Calculations on Hf in the Rh matrix at −1.4 GPa and a temperature of 770 °C with PBEsol (remark: positive pressure is hydrostatic tension) yield an activation energy for vacancy–solute exchange of 1.04 eV and an effective attempt frequency of 2.86 THz.
Calculations on solute Ge in host Cu (T = 620 °C) with VASP (PBE) yield an activation energy for vacancy–solute exchange of 0.471 eV, a solute relaxation volume Ω_rel of 4.47 Å3, an activation energy for solute diffusion of 1.64 eV and a solute diffusion coefficient as log₁₀ D (D in cm²/s) of -11.02.